{"formula": "the aqueous cleavage of the Si-H bond of Si-H at a corner of a ten-atom cage cut from silicon and capped with H, as on a (111) face (a cluster model of silicon) by HF2⁻ with NH4⁺", "case": "3 further explicit waters, etchant at 1 mol/L, its parts already together, direct path with no adduct", "xc": "ωB97M-V/SMD//B3LYP-D4", "remark": "this method missed its lab check; the change with temperature is unreliable", "largest free energy barrier at 80 °C measured from the reactants or any preceding minimum [kJ/mol]": 134.6, "log10 of the Eyring rate constant per bond (s⁻¹) at 80 °C and 1 M preassociated etchant": -7.0}
{"formula": "wet-etch step in which aqueous HF₂⁻ breaks the Ge-Si bond of the SiGe cluster model Ge(SiH₃)(OH)₂-SiH₃", "case": "plus 6 explicit H2O, etchant conc. 1 M, proceeding associatively", "xc": "ωB97M-V/SMD//B3LYP-D4", "remark": "this method missed its lab check; the change with temperature is unreliable; ωB97M-V's barriers for Ge and SiGe are far above those from measured etch rates", "largest free energy barrier at 80 °C measured from the reactants or any preceding minimum [kJ/mol]": 151.2, "log10 of the Eyring rate constant per bond (s⁻¹) at 80 °C and 1 M etchant": -9.5}
{"formula": "Si–Si oxidation reaction between the HO₂⁻ anion and the Si(SiH₃)F₂–SiH₃ molecular cluster model of silicon in water", "case": "with 2 extra water molecules treated explicitly, 1 mol L⁻¹ etchant, oxidation via a multistep mechanism", "xc": "ωB97M-V/SMD//B3LYP-D4", "remark": "this method missed its lab check; the change with temperature is unreliable", "largest free energy barrier at 80 °C measured from the reactants or any preceding minimum [kJ/mol]": 30.5, "log10 of the Eyring rate constant per bond (s⁻¹) at 80 °C and 1 M etchant": 8.4}
{"formula": "Ge-O bond breaking by H₂O₂(aq), without O-O scission, in SiGe modeled as a GeH(SiH₃)₂-OH cluster", "case": "3 extra explicit H2O, [etchant] = 1 M, direct route, no adduct", "xc": "ωB97M-V/SMD//B3LYP-D4", "remark": "this method missed its lab check; the change with temperature is unreliable", "largest free energy barrier at 80 °C measured from the reactants or any preceding minimum [kJ/mol]": 98.7, "log10 of the Eyring rate constant per bond (s⁻¹) at 80 °C and 1 M etchant": -1.7}
{"formula": "Si–N bond-breaking reaction between HF₂⁻ and a cluster mimicking silicon nitride (Si(OH)₃-NHSiH₃) under aqueous conditions", "case": "plus 2 explicit H2O, etchant conc. 1 M, proceeding associatively", "xc": "ωB97M-V/SMD//B3LYP-D4", "remark": "this method missed its lab check; the change with temperature is unreliable; ωB97M-V's Si-N barriers are far below those from measured etch rates", "largest free energy barrier at 80 °C measured from the reactants or any preceding minimum [kJ/mol]": 65.2, "log10 of the Eyring rate constant per bond (s⁻¹) at 80 °C and 1 M etchant": 3.2}
{"formula": "hydrolytic cleavage of the silicon–oxygen bond of the SiO₂ model compound SiF₃-OSi(OH)F₂ facilitated by aqueous H₃PO₄", "case": "plus 3 explicit H2O, etchant conc. 1 M, proceeding associatively", "xc": "ωB97M-V/SMD//B3LYP-D4", "remark": "this method missed its lab check; the change with temperature is unreliable; a lower path may exist", "free energy of activation ΔG_act (80 °C, max. rise from reactants or any prior minimum, even off-path) [kJ/mol]": 51.2, "log10 of the Eyring rate constant per bond (s⁻¹) at 80 °C and 1 M etchant": 5.3, "free energy of activation ΔG_act (160 °C, max. rise from reactants or any prior minimum, even off-path) [kJ/mol]": 66.8, "log10 of the Eyring rate constant per bond (s⁻¹) at 160 °C and 1 M etchant": 4.9}
{"formula": "the aqueous cleavage of the Hf-O bond of Hf(OH)3-OHf(OH)3 (a cluster model of HfO2) by HF2⁻ with NH4⁺", "case": "3 further explicit waters, etchant at 1 mol/L, its parts already together, a path on which the metal first binds the new group", "xc": "ωB97M-V/SMD//B3LYP-D4", "remark": "this method missed its lab check; the change with temperature is unreliable; the metal has fewer neighbors than in many solids, so may react far more easily than its film; the metal may hold too few waters; ωB97M-V's barriers on metals are below measured ones; forms with a further bridge, which can be much lower, were left out", "largest free energy barrier at 80 °C measured from the reactants or any preceding minimum [kJ/mol]": 54.7, "log10 of the Eyring rate constant per bond (s⁻¹) at 80 °C and 1 M preassociated etchant": 4.8}
{"formula": "Si-H cleavage reaction between the F⁻ anion and silicon in aqueous media (cluster model: SiH(SiH₃)₂-H)", "case": "plus 6 explicit H2O, etchant conc. 1 M, proceeding associatively", "xc": "ωB97M-V/SMD//B3LYP-D4", "remark": "this method missed its lab check; the change with temperature is unreliable", "largest free energy barrier at 80 °C measured from the reactants or any preceding minimum [kJ/mol]": 116.7, "log10 of the Eyring rate constant per bond (s⁻¹) at 80 °C and 1 M etchant": -4.4}
{"formula": "aqueous Zr(OH)F₂-OZr(OH)₃ + H₃PO₄ reaction (Zr–O cleavage, ZrO₂ cluster model)", "case": "3 additional explicit water molecules, 1 M etchant, pathway in which the metal first binds the incoming group", "xc": "ωB97M-V/SMD//B3LYP-D4", "remark": "this method missed its lab check; the change with temperature is unreliable; the metal has fewer neighbors than in many solids, so may react far more easily than its film; the metal may hold too few waters; ωB97M-V's barriers on metals are below measured ones; forms with a further bridge, which can be much lower, were left out", "largest free energy barrier at 80 °C measured from the reactants or any preceding minimum [kJ/mol]": 49.8, "log10 of the Eyring rate constant per bond (s⁻¹) at 80 °C and 1 M etchant": 5.5, "largest free energy barrier at 160 °C measured from the reactants or any preceding minimum [kJ/mol]": 51.3, "log10 of the Eyring rate constant per bond (s⁻¹) at 160 °C and 1 M etchant": 6.8}
{"formula": "the aqueous cleavage of the Ti-O bond of Ti(OH)3-OTi(OH)3 (a cluster model of TiO2) by water (helped by NH3)", "case": "3 further explicit waters, etchant at 1 mol/L, hydrolysis", "xc": "ωB97M-V/SMD//B3LYP-D4", "remark": "this method missed its lab check; the change with temperature is unreliable; B3LYP-D4 and ωB97M-V disagree, so the saddle may be misplaced; the metal has fewer neighbors than in many solids, so may react far more easily than its film; the metal may hold too few waters; ωB97M-V's barriers on metals are below measured ones; forms with a further bridge, which can be much lower, were left out", "largest free energy barrier at 80 °C measured from the reactants or any preceding minimum [kJ/mol]": 36.3, "log10 of the Eyring rate constant per bond (s⁻¹) at 80 °C and 1 M etchant": 7.5}
{"formula": "the aqueous cleavage of the Si-O bond of Si(C2H5)(CH3)2-OSiH3 (a cluster model of a silylated oxide or low-k film) by F⁻", "case": "3 further explicit waters, etchant at 1 mol/L, associative path", "xc": "ωB97M-V/SMD//B3LYP-D4", "remark": "this method missed its lab check; the change with temperature is unreliable", "largest free energy barrier at 80 °C measured from the reactants or any preceding minimum [kJ/mol]": 100.2, "log10 of the Eyring rate constant per bond (s⁻¹) at 80 °C and 1 M etchant": -2.0}
{"formula": "neutral Ge–Si bond hydrolysis in Ge(SiH₃)(OH)₂–SiH₃ (SiGe cluster model) in water", "case": "2 additional explicit water molecules, pure water, direct pathway without an adduct", "xc": "ωB97M-V/SMD//B3LYP-D4", "remark": "this method missed its lab check; the change with temperature is unreliable; ωB97M-V's barriers for Ge and SiGe are far above those from measured etch rates", "largest free energy barrier at 80 °C measured from the reactants or any preceding minimum [kJ/mol]": 172.8, "log10 of the pseudo-first-order Eyring rate constant per bond in s⁻¹ at 80 °C in pure water": -12.7, "largest free energy barrier at 160 °C measured from the reactants or any preceding minimum [kJ/mol]": 186.0, "log10 of the pseudo-first-order Eyring rate constant per bond in s⁻¹ at 160 °C in pure water": -9.5}
{"formula": "aqueous cleavage of the Si-Si bond of Si(OH)3-SiH2PH2 (a cluster model of phosphorus-doped silicon) by HF", "case": "plus 3 explicit H2O, etchant conc. 1 M, proceeding associatively", "xc": "ωB97M-V/SMD//B3LYP-D4", "remark": "this method missed its lab check; the change with temperature is unreliable", "largest free energy barrier at 80 °C measured from the reactants or any preceding minimum [kJ/mol]": 87.3, "log10 of the Eyring rate constant per bond (s⁻¹) at 80 °C and 1 M etchant": 0.0}
{"formula": "Si–Si bond breaking by HF attack on Si(SiH₃)(OH)₂-SiH₃ in water (cluster model for Si)", "case": "1 extra explicit H2O, 1 M etchant, associative mechanism", "xc": "ωB97M-V/SMD//B3LYP-D4", "remark": "this method missed its lab check; the change with temperature is unreliable", "largest free energy barrier at 80 °C measured from the reactants or any preceding minimum [kJ/mol]": 96.6, "log10 of the Eyring rate constant per bond (s⁻¹) at 80 °C and 1 M etchant": -1.4}
{"formula": "rupture of the silicon–oxygen bond of the low-k organosilicate model compound Si(CH₃)(OH)₂-OSiH₃ by the OH⁻ anion in an aqueous medium", "case": "no further explicit waters, etchant at 1 mol/L, associative path", "xc": "ωB97M-V/SMD//B3LYP-D4", "remark": "this method missed its lab check; the change with temperature is unreliable; with so few waters the barrier may be far off", "largest free energy barrier at 80 °C measured from the reactants or any preceding minimum [kJ/mol]": 57.6, "log10 of the Eyring rate constant per bond (s⁻¹) at 80 °C and 1 M etchant": 4.3}
{"formula": "aqueous HF/H₃O⁺ cleavage of the Ge–Ge bond in GeH(GeH₃)(OH)–GeH₃, a cluster model for germanium", "case": "associative mechanism, 3 additional explicit waters, preformed etchant complex at 1 mol/L", "xc": "ωB97M-V/SMD//B3LYP-D4", "remark": "this method missed its lab check; the change with temperature is unreliable; ωB97M-V's barriers for Ge and SiGe are far above those from measured etch rates", "largest free energy barrier at 80 °C measured from the reactants or any preceding minimum [kJ/mol]": 149.2, "log10 of the Eyring rate constant per bond (s⁻¹) at 80 °C and 1 M preassociated etchant": -9.2}
{"formula": "wet-etch step in which aqueous HF₂⁻ breaks the Ga-N bond of the GaN cluster model GaCl₂(H₂O)-NHGa(OH)₂(H₂O)", "case": "3 additional explicit water molecules, 1 M etchant, pathway in which the metal first binds the incoming group", "xc": "ωB97M-V/SMD//B3LYP-D4", "remark": "this method missed its lab check; the change with temperature is unreliable; the metal has fewer neighbors than in many solids, so may react far more easily than its film; the metal may hold too few waters; ωB97M-V's barriers on metals are below measured ones; forms with a further bridge, which can be much lower, were left out", "largest free energy barrier at 80 °C measured from the reactants or any preceding minimum [kJ/mol]": 50.2, "log10 of the Eyring rate constant per bond (s⁻¹) at 80 °C and 1 M etchant": 5.4}
{"formula": "wet-etch step in which aqueous HF₂⁻ breaks the Zr-O bond of the ZrO₂ cluster model Zr(OH)₃-OZr(OH)₃", "case": "6 additional explicit water molecules, 1 M etchant, pathway in which the metal first binds the incoming group", "xc": "ωB97M-V/SMD//B3LYP-D4", "remark": "this method missed its lab check; the change with temperature is unreliable; the metal has fewer neighbors than in many solids, so may react far more easily than its film; the metal may hold too few waters; ωB97M-V's barriers on metals are below measured ones; forms with a further bridge, which can be much lower, were left out", "largest free energy barrier at 80 °C measured from the reactants or any preceding minimum [kJ/mol]": 61.2, "log10 of the Eyring rate constant per bond (s⁻¹) at 80 °C and 1 M etchant": 3.8}
{"formula": "wet-etch step in which aqueous HF₂⁻ breaks the Si-N bond of the SiCN cluster model SiF₃-NHSi(CH₃)₃", "case": "plus 3 explicit H2O, etchant conc. 1 M, proceeding associatively", "xc": "ωB97M-V/SMD//B3LYP-D4", "remark": "this method missed its lab check; the change with temperature is unreliable; ωB97M-V's Si-N barriers are far below those from measured etch rates", "largest free energy barrier at 80 °C measured from the reactants or any preceding minimum [kJ/mol]": 41.9, "log10 of the Eyring rate constant per bond (s⁻¹) at 80 °C and 1 M etchant": 6.7}
{"formula": "Nb-O bond breaking by acid hydrolysis (H₃O⁺, aqueous) in the NbO(OH)₂-ONbO(OH)₂ cluster model of Nb₂O₅", "case": "reactants plus 3 explicit H2O, etchant conc. 1 M, hydrolysis route", "xc": "ωB97M-V/SMD//B3LYP-D4", "remark": "this method missed its lab check; the change with temperature is unreliable; the metal has fewer neighbors than in many solids, so may react far more easily than its film; the metal may hold too few waters; ωB97M-V's barriers on metals are below measured ones; forms with a further bridge, which can be much lower, were left out", "largest free energy barrier at 80 °C measured from the reactants or any preceding minimum [kJ/mol]": 30.2, "log10 of the Eyring rate constant per bond (s⁻¹) at 80 °C and 1 M etchant": 8.4, "largest free energy barrier at 160 °C measured from the reactants or any preceding minimum [kJ/mol]": 30.9, "log10 of the Eyring rate constant per bond (s⁻¹) at 160 °C and 1 M etchant": 9.2}
{"formula": "aqueous WO₂(OH)-OWO₂OH + H₃PO₄ reaction (W–O cleavage, WO₃ cluster model)", "case": "4 additional explicit water molecules, 1 M etchant, pathway in which the metal first binds the incoming group", "xc": "ωB97M-V/SMD//B3LYP-D4", "remark": "this method missed its lab check; the change with temperature is unreliable; B3LYP-D4 and ωB97M-V disagree, so the saddle may be misplaced; the metal has fewer neighbors than in many solids, so may react far more easily than its film; the metal may hold too few waters; ωB97M-V's barriers on metals are below measured ones; forms with a further bridge, which can be much lower, were left out", "largest free energy barrier at 80 °C measured from the reactants or any preceding minimum [kJ/mol]": 53.4, "log10 of the Eyring rate constant per bond (s⁻¹) at 80 °C and 1 M etchant": 5.0, "largest free energy barrier at 160 °C measured from the reactants or any preceding minimum [kJ/mol]": 56.2, "log10 of the Eyring rate constant per bond (s⁻¹) at 160 °C and 1 M etchant": 6.2}
{"formula": "Si(OH)₃–CH₃ + H₃O⁺(aq) (Si–C acid hydrolysis, low-k OSG cluster model)", "case": "no additional explicit waters, 1 M etchant, direct pathway without adduct formation", "xc": "ωB97M-V/SMD//B3LYP-D4", "remark": "this method missed its lab check; the change with temperature is unreliable; a structure keeps a stray imaginary mode; with so few waters the barrier may be far off", "largest free energy barrier at 80 °C measured from the reactants or any preceding minimum [kJ/mol]": 129.8, "log10 of the Eyring rate constant per bond (s⁻¹) at 80 °C and 1 M etchant": -6.3, "largest free energy barrier at 160 °C measured from the reactants or any preceding minimum [kJ/mol]": 139.1, "log10 of the Eyring rate constant per bond (s⁻¹) at 160 °C and 1 M etchant": -3.8}
{"formula": "Zn-O bond-breaking reaction between HF and Zn(OH)(H₂O)₂-OGa(OH)₂(H₂O) in water (model cluster for oxides of In, Ga, Zn or Sn, including IGZO and ITO)", "case": "3 additional explicit water molecules, 1 M etchant, pathway in which the metal first binds the incoming group", "xc": "ωB97M-V/SMD//B3LYP-D4", "remark": "this method missed its lab check; the change with temperature is unreliable; the metal has fewer neighbors than in many solids, so may react far more easily than its film; the metal may hold too few waters; ωB97M-V's barriers on metals are below measured ones; forms with a further bridge, which can be much lower, were left out", "largest free energy barrier at 80 °C measured from the reactants or any preceding minimum [kJ/mol]": 31.4, "log10 of the Eyring rate constant per bond (s⁻¹) at 80 °C and 1 M etchant": 8.2}
{"formula": "Si–Si bond cleavage in the silicon cluster model Si(OH)₃-Si(OH)₃ by HF₂⁻ in aqueous solution", "case": "plus 3 explicit H2O, etchant conc. 1 M, proceeding associatively", "xc": "ωB97M-V/SMD//B3LYP-D4", "remark": "this method missed its lab check; the change with temperature is unreliable", "largest free energy barrier at 80 °C measured from the reactants or any preceding minimum [kJ/mol]": 78.4, "log10 of the Eyring rate constant per bond (s⁻¹) at 80 °C and 1 M etchant": 1.3}